Computed values

Ge(100)-(2×1), with one H on each dimer atom, etch step (*Ge)2(*GeH)GeF + F2(g) → (*Ge)(*GeH)GeF2 + *GeF (F2 breaking the Ge-Ge back bond), 1.28 nm² cell by HSE06-D3(BJ)//r²SCAN+rVV10 (remark: its k-points omit Γ, so the gap may be too wide) -> theoretical band gap of the thin slab before the reaction step, including surface states 1.75 eV, slab HOMO energy vs. vacuum before the reaction step -5.41 eV, lowest unoccupied orbital energy of the initial slab on the absolute vacuum scale -3.66 eV, theoretical electronic band gap of the thin slab model at the end of the step, including surface states, with any evolved gas removed 1.80 eV, top of the slab's occupied states relative to vacuum at the end of the step, with any evolved gas removed -5.80 eV, vacuum-referenced energy of the slab's lowest unoccupied state after reaction and desorption of any volatile product -4.00 eV
amorphous Si3N4 with 4.3 NH2 and 4.3 NH per nm², etch step (*N)SiF3 + HF(g) + H2O(g) → *NH + H2O(g) + SiF4(g) (HF breaking the last Si-N back bond, with H2O as the proton's relay; once the site has reacted with 2 HF), at the Si that starts bonded to F at 1.58, F at 1.58, F at 1.58 and N at 1.67 Å, whose 1.67 Å bond breaks, 1.16 nm² cell by HSE06-D3(BJ)//r²SCAN+rVV10 (remark: one patch of a glass that a learned potential made; one site of one small amorphous model; the surface is metastable, as it has a lower form) -> theoretical band gap of the thin slab before the reaction step, including surface states 4.66 eV, slab HOMO energy vs. vacuum before the reaction step -5.77 eV, lowest unoccupied orbital energy of the initial slab on the absolute vacuum scale -1.10 eV
α-cristobalite SiO2(101) with a surface NH2 density of 4.9 nm⁻², etch step (*O)3Si(NH2) + HCl(g) → (*O)3SiCl + NH3(g) (HCl replacing NH2), 1.63 nm² cell by HSE06-D3(BJ)//r²SCAN+rVV10 (remark: the saddle covers only a later part of the step; the surface is metastable, as it has a lower form) -> theoretical transition-state bandgap of the thin slab with surface states 5.41 eV
Si(111), with one H on each top Si atom, etch step H(g) → H (on the site's neighbour Si), with none of the surface's bonds parted (the first reaction of H• near the Ge-Si back bond of (*Si)GeH2(OH)), 1.15 nm² cell by r²SCAN+rVV10 (remark: its k-points omit Γ, so the gap may be too wide) -> theoretical band gap of the thin slab before the reaction step, including surface states 1.43 eV, theoretical band gap of the thin slab with adsorbed products, including surface states 0.59 eV